Computed values

At the HSE06 with spin–orbit coupling level, hole carriers in hexagonal CsLi(NH₂)₂ (#180) (remark: The holes are so heavy that they may hop rather than move in bands, which the calculation assumes) shows a thermopower at 900 K for a doping level of 1e+18 cm⁻³ of 806 μV K⁻¹, a thermopower at 900 K for a doping level of 1e+19 cm⁻³ of 608 μV K⁻¹, a thermopower at 900 K for a doping level of 1e+20 cm⁻³ of 409 μV K⁻¹ and a thermopower at 900 K for a doping level of 1e+21 cm⁻³ of 207 μV K⁻¹.
According to r²SCAN with spin–orbit coupling, electrons in LiSrTa2O6(OH) (Ama2) has a thermopower at 900 K for a doping level of 1e+18 cm⁻³ of -584 μV K⁻¹, a thermopower at 900 K for a doping level of 1e+19 cm⁻³ of -386 μV K⁻¹, a thermopower at 900 K for a doping level of 1e+20 cm⁻³ of -192 μV K⁻¹ and a thermopower at 900 K for a doping level of 1e+21 cm⁻³ of -60 μV K⁻¹.